a-SiO2 with a surface OH coverage of 4.1 per nm², reaction Mo(cht)(CO)3 → Mo(cht)(CO)2* + CO (Mo(cht)(CO)3 = tricarbonyl(cycloheptatriene)molybdenum) at a full inhibitor layer of butylphosphonic acid (bound by BuPO3H2 + OH* → PC4H10O3* + H2O; 3.4 per nm²), lateral cell area 1.45 nm², under 10 Pa of gas; transition-state theory on HSE06-D3(BJ)//r²SCAN+rVV10 (remark: not checked against measurements; from a constrained structure, not a true saddle; one patch of a glass that a learned potential made; the slab has a lower form; with estimated vibrations); log10 of the surface reaction rate constant relative to the adsorbed state, k in s⁻¹, T = 250 °C: -25.4